Calculated properties

- a 3-atom Fe cluster on monolayer 1T-PtSe2: r2SCAN+rVV10 (remark: this method missed its lab check; reactions weren't searched for, so a lower one may exist) energy of the configuration with broken surface bonds relative to the lowest-energy intact one -4.05 eV
- cluster of 2 Re atoms on α-cristobalite SiO2(101) terminated by 2.4 OSi(CH3)3 and 2.4 OH groups per square nanometer: r2SCAN+rVV10 (remark: this method missed its lab check; reactions weren't searched for, so a lower one may exist) energy of the configuration with broken surface bonds relative to the lowest-energy intact one -3.95 eV
- Co_2 cluster on TiN(111) with a full O termination in N lattice positions, H on every third O: r2SCAN+rVV10 (remark: an idealized termination; this method missed its lab check; reactions weren't searched for, so a lower one may exist) energy of the configuration with broken surface bonds relative to the lowest-energy intact one -1.95 eV
- a 3-atom W cluster on bare monoclinic WO3(001): r2SCAN+rVV10 (remark: this method missed its lab check; reactions weren't searched for, so a lower one may exist) energy of the configuration with broken surface bonds relative to the lowest-energy intact one -1.24 eV
- a 2-atom Re cluster on monolayer MoSe2: r2SCAN+rVV10 (remark: this method missed its lab check; reactions weren't searched for, so a lower one may exist) energy of the configuration with broken surface bonds relative to the lowest-energy intact one -3.29 eV
- a 2-atom Pd cluster on θ-TaN(0001), with a full layer of NH in the places of the next N: GGA-PBEsol (remark: an idealized termination; the same calculation in r2SCAN+rVV10 missed its lab check; reactions weren't searched for, so a lower one may exist) energy of the configuration with broken surface bonds relative to the lowest-energy intact one -0.84 eV
- clean IrO2(110) surface with an adsorbed Mo_2 cluster: r2SCAN+rVV10 (remark: the thin slab distorts; this method missed its lab check; reactions weren't searched for, so a lower one may exist) energy of the configuration with broken surface bonds relative to the lowest-energy intact one -1.76 eV
- Ni_5 cluster on the hydroxylated (-111) surface of monoclinic HfO2 with 2.3 nm⁻² terminal OH and 2.3 nm⁻² bridging OH: r2SCAN+rVV10 (remark: this method missed its lab check; reactions weren't searched for, so a lower one may exist) energy of the configuration with broken surface bonds relative to the lowest-energy intact one 0.16 eV